Calculated properties

LiNdSeS [No. 160] | HSE06 hybrid DFT (remark: 4f levels left out) | computed bandgap energy: 2.41 eV
tetragonal lead tin fluoride | HSE06 hybrid DFT | computed bandgap energy: 4.41 eV; vs expt.: PbSnF4 (fluorite, Fm-3m): band gap = 3.5 eV (quenched to room temperature)
CsBiTe2 [P-3m1] | HSE06 hybrid DFT | computed bandgap energy: 1.38 eV
NaV₂H₆ [No. 123] | r2SCAN meta-GGA | computed bandgap energy: 0.00 eV
BaSiOS2 [P212121] | HSE06 hybrid DFT | computed bandgap energy: 4.74 eV
CsTaS₃ [No. 33] | r2SCAN meta-GGA | computed bandgap energy: 1.33 eV
chalcopyrite cadmium germanium arsenide | HSE06 hybrid DFT | computed bandgap energy: 0.52 eV; vs expt.: band gap = 0.53 eV (chalcopyrite, 298 K)
Ho5O5Br3Cl2 [R-3m] | HSE06 hybrid DFT (remark: 4f levels left out) | computed bandgap energy: 4.89 eV
Li₂Mg(CO₃)₂ [No. 148] | HSE06 hybrid DFT | computed bandgap energy: 6.60 eV
fcc yttrium dihydride | r2SCAN meta-GGA | computed bandgap energy: 0.00 eV
LiBaAs [No. 187] | HSEsol | computed bandgap energy: 1.13 eV
KMg₂Cd₂P₃ [No. 166] | HSE06 hybrid DFT | computed bandgap energy: 1.02 eV